We ran DFT-PBEsol on HfFeGe [#129] and found that its density of states N(E) averaged over approximately E_F ± 0.2 eV is 0.605 states/eV per atom.
When Zr₂RhAu₆ [#12] is calculated with SCAN+rVV10, the density of states N(E) averaged over approximately E_F ± 0.2 eV is 0.378 states/eV per atom.